First-principles data

formula, symmetry, functional, efficiency of an ideal solar cell 0.5 μm thick by direct absorption [%]
InHfF6, Fm-3m, r2SCAN shifted to the HSE06 gap, 10.5
C12H12CdO6, C2/c, r2SCAN+rVV10 shifted to the HSE06 gap, 1.9